DFT results

LDA on r2SCAN+rVV10 geometries run on 180° domain wall on the (100) plane in tetragonal BaTiO3, at -2% biaxial strain perpendicular to the polar axis (remark: not checked against measurements; may not be converged with the cell's length) finished: domain-wall motion barrier per unit wall area = 116.4 mJ/m²